Within PBEsol, SrGeCO in R3m, rhombohedral is found to have a cell volume per atom of 18.2 Å³/atom.